First-principles data

Q: What does PBEsol give for Ca4Cu3AgCo2O4S4 [C222]?
A: The D(E) averaged from about 0.4 eV below to about 0.4 eV above EF is 0.404 states/eV per atom, the spin polarisation of the electronic states near the Fermi level is -74.18 % and the alloy formation enthalpy from the I4/mmm parent compounds Ca2Cu2CoO2S2 and Ca2Ag2CoO2S2 is 15.59 meV per atom.

Task: estimate the PBEsol result for BaNi4Au8 [I4/mmm, No. 139] (remark: doubtful: it relaxed to a cell whose proportions differ from the given one's by over 8%).
Answer: D(E) averaged from about 0.4 eV below to about 0.4 eV above EF 0.790 states/eV per atom

Task: estimate the HSE06 result for the point defect Zn(Cd) (site 2 of 3) in ordered Mg0.125Cd0.875O [P3m1, No. 156] (1 in every 21 substituted) (remark: doubtful: it includes the strain energy of another functional's geometry).
Answer: substitutional energy -0.82 eV

Q: What does r²SCAN give for CsTl2NbTe4(100) surface [I-42m, No. 121] (8.2 Å slab)?
A: The E_vac − E_VBM is 5.47 eV.

Task: estimate the BEEF-vdW result for Ni3PtO8 [P-3m1, No. 164].
Answer: CBM effective mass 1.25 m_e

Task: estimate the PBEsol result for the point defect N(S) in laurite (RuS2) (1 in every 16 substituted).
Answer: substitutional energy 3.11 eV

Task: estimate the TM result for the point defect Cu(Ru) in RuRhNi2Al4 [P4/mmm, No. 123] (1 in every 4 substituted).
Answer: D(E) averaged from about 0.4 eV below to about 0.4 eV above EF 0.437 states/eV per atom

Q: What does PBEsol give for AgAu5In4Sb4 [P-1, No. 2]?
A: The ΔHf is -0.13 eV atom⁻¹.